| Compound | Symmetry | Case | Method | Remark | Quadrupole coupling eQVzz/h of ⁵¹V [MHz] |
|---|---|---|---|---|---|
| 4H-SiC | P6_3mc | Si-on-C antisite complexed with a vanadium dopant on a Si site, 4H polytype, charge +2, spin 1/2, on the hexagonal site of C and the hexagonal site of Si, about Cs symmetry, nucleus: V with 4 C at 2.14 to 2.39 Å and 6 Si at 2.17 to 2.64 Å, part of the defect and with the most spin | DD-PBE0 on HSE06 geometries | not checked against measurements | -5.28 |